binary-encounter-Bethe (BEB) theory on Hartree-Fock orbitals with an ωB97M-V threshold run on gaseous SeH(SiMe3), name: hydrido(trimethylsilyl)selenium (remark: not checked against measurements) finished: peak total electron-impact ionization cross section = 16.5 Å², electron energy at the peak of the ionization cross section = 66 eV
binary-encounter-Bethe (BEB) theory on Hartree-Fock orbitals with an ωB97M-V threshold run on gaseous SnF2Br, name: bromodifluorotin (remark: not checked against measurements) finished: peak total electron-impact ionization cross section = 8.41 Å², electron energy at the peak of the ionization cross section = 80 eV
binary-encounter-Bethe (BEB) theory on Hartree-Fock orbitals with an ωB97M-V threshold run on gaseous 1-C4F8, name: octafluoro-1-butene finished: peak total electron-impact ionization cross section = 12.5 Å²
binary-encounter-Bethe (BEB) theory on Hartree-Fock orbitals with an ωB97M-V threshold run on gaseous NEt2, name: diethylaminyl radical finished: peak total electron-impact ionization cross section = 12.5 Å²
binary-encounter-Bethe (BEB) theory on Hartree-Fock orbitals with an ωB97M-V threshold run on gaseous SiMe2(OSiMe3), name: dimethyl(trimethylsiloxo)silicon (remark: not checked against measurements) finished: peak total electron-impact ionization cross section = 21.8 Å², electron energy at the peak of the ionization cross section = 73 eV
binary-encounter-Bethe (BEB) theory on Hartree-Fock orbitals with an ωB97M-V threshold run on gaseous WOBr2, name: dibromooxotungsten (remark: not checked against measurements; Hartree-Fock's electronic state may differ from DFT's; a ground state's spin is unsure) finished: peak total electron-impact ionization cross section = 12.7 Å², electron energy at the peak of the ionization cross section = 70 eV
binary-encounter-Bethe (BEB) theory on Hartree-Fock orbitals with an ωB97M-V threshold run on gaseous Rh(CO)(PMe3), name: carbonyl(trimethylphosphine)rhodium (remark: not checked against measurements; Hartree-Fock's electronic state may differ from DFT's) finished: peak total electron-impact ionization cross section = 20.7 Å², electron energy at the peak of the ionization cross section = 76 eV
binary-encounter-Bethe (BEB) theory on Hartree-Fock orbitals with an ωB97M-V threshold run on gaseous W(CO)5, name: pentacarbonyltungsten (remark: not checked against measurements; its ionization threshold is unsure; Hartree-Fock's electronic state may differ from DFT's) finished: peak total electron-impact ionization cross section = 18.5 Å², electron energy at the peak of the ionization cross section = 86 eV
binary-encounter-Bethe (BEB) theory on Hartree-Fock orbitals with an ωB97M-V threshold run on gaseous GaHEt, name: ethylhydridogallium (remark: not checked against measurements) finished: peak total electron-impact ionization cross section = 9.47 Å², electron energy at the peak of the ionization cross section = 69 eV
binary-encounter-Bethe (BEB) theory on Hartree-Fock orbitals with an ωB97M-V threshold run on gaseous OEt, name: ethoxyl radical (remark: a structure keeps a stray imaginary mode) finished: peak total electron-impact ionization cross section = 6.53 Å²
binary-encounter-Bethe (BEB) theory on Hartree-Fock orbitals with an ωB97M-V threshold run on gaseous Mo(NCMe)2, name: bis(acetonitrile)molybdenum (remark: not checked against measurements; Hartree-Fock's electronic state may differ from DFT's) finished: peak total electron-impact ionization cross section = 20.9 Å², electron energy at the peak of the ionization cross section = 61 eV
binary-encounter-Bethe (BEB) theory on Hartree-Fock orbitals with an ωB97M-V threshold run on gaseous TaCl3(OiPr), name: trichloro(isopropoxo)tantalum (remark: not checked against measurements; Hartree-Fock's electronic state may differ from DFT's) finished: peak total electron-impact ionization cross section = 21.7 Å², electron energy at the peak of the ionization cross section = 76 eV
binary-encounter-Bethe (BEB) theory on Hartree-Fock orbitals with an ωB97M-V threshold run on gaseous SeO3, name: selenium trioxide (remark: not checked against measurements) finished: peak total electron-impact ionization cross section = 6.65 Å², electron energy at the peak of the ionization cross section = 97 eV
binary-encounter-Bethe (BEB) theory on Hartree-Fock orbitals with an ωB97M-V threshold run on gaseous Si2Br6, name: hexabromodisilane (remark: not checked against measurements) finished: peak total electron-impact ionization cross section = 27.4 Å², electron energy at the peak of the ionization cross section = 64 eV
binary-encounter-Bethe (BEB) theory on Hartree-Fock orbitals with an ωB97M-V threshold run on gaseous TeO2Cl, name: chlorodioxotellurium (remark: not checked against measurements) finished: peak total electron-impact ionization cross section = 9.14 Å², electron energy at the peak of the ionization cross section = 82 eV
binary-encounter-Bethe (BEB) theory on Hartree-Fock orbitals with an ωB97M-V threshold run on gaseous SiMe2Br, name: bromodimethylsilicon (remark: not checked against measurements) finished: peak total electron-impact ionization cross section = 13.2 Å², electron energy at the peak of the ionization cross section = 65 eV
binary-encounter-Bethe (BEB) theory on Hartree-Fock orbitals with an ωB97M-V threshold run on gaseous MoF5(NHMe), name: pentafluoro(methylamido)molybdenum (remark: not checked against measurements; Hartree-Fock's electronic state may differ from DFT's) finished: peak total electron-impact ionization cross section = 12.2 Å², electron energy at the peak of the ionization cross section = 112 eV
binary-encounter-Bethe (BEB) theory on Hartree-Fock orbitals with an ωB97M-V threshold run on gaseous AlCpCl, name: chloro(cyclopentadienyl)aluminium (remark: not checked against measurements) finished: peak total electron-impact ionization cross section = 16.7 Å², electron energy at the peak of the ionization cross section = 68 eV
binary-encounter-Bethe (BEB) theory on Hartree-Fock orbitals with an ωB97M-V threshold run on gaseous ReOCl, name: chlorooxorhenium (remark: not checked against measurements; Hartree-Fock's electronic state may differ from DFT's) finished: peak total electron-impact ionization cross section = 8.91 Å², electron energy at the peak of the ionization cross section = 78 eV
binary-encounter-Bethe (BEB) theory on Hartree-Fock orbitals with an ωB97M-V threshold run on gaseous RuMe4, name: tetramethylruthenium (remark: not checked against measurements; Hartree-Fock's electronic state may differ from DFT's; may be too high, from the shift of the highest orbital) finished: peak total electron-impact ionization cross section = 20.1 Å², electron energy at the peak of the ionization cross section = 70 eV
binary-encounter-Bethe (BEB) theory on Hartree-Fock orbitals with an ωB97M-V threshold run on gaseous TiEt, name: ethyltitanium (remark: not checked against measurements; Hartree-Fock's electronic state may differ from DFT's) finished: peak total electron-impact ionization cross section = 10.8 Å², electron energy at the peak of the ionization cross section = 63 eV
binary-encounter-Bethe (BEB) theory on Hartree-Fock orbitals with an ωB97M-V threshold run on gaseous InMeCl2, name: dichloro(methyl)indium (remark: not checked against measurements) finished: peak total electron-impact ionization cross section = 12.7 Å², electron energy at the peak of the ionization cross section = 74 eV
binary-encounter-Bethe (BEB) theory on Hartree-Fock orbitals with an ωB97M-V threshold run on gaseous SnCl3(OEt), name: trichloro(ethoxo)tin (remark: not checked against measurements) finished: peak total electron-impact ionization cross section = 18.6 Å², electron energy at the peak of the ionization cross section = 75 eV
binary-encounter-Bethe (BEB) theory on Hartree-Fock orbitals with an ωB97M-V threshold run on gaseous Rh(acac)(C2H4)2, name: (acetylacetonato)bis(ethylene)rhodium (remark: not checked against measurements; Hartree-Fock's electronic state may differ from DFT's) finished: peak total electron-impact ionization cross section = 30.2 Å², electron energy at the peak of the ionization cross section = 80 eV